DFT results

rhombohedral Li7TaO6 [R3, rhombohedral], biaxial ε∥ = +1.2%, (0001) plane; HSE06+BSE; Eb^exc of the direct-exciton ground state 1.899 eV; E_opt (first bright exciton) 4.248 eV; 589 nm refractive index with excitonic contributions included 2.001
tetragonal Lu2CrO6 [I-42m, tetragonal], sheared by +1.5% between the [110] and [001] axes; HSE06+BSE (remark: doubtful); Eb^exc of the direct-exciton ground state 1.674 eV; E_opt (first bright exciton) 2.609 eV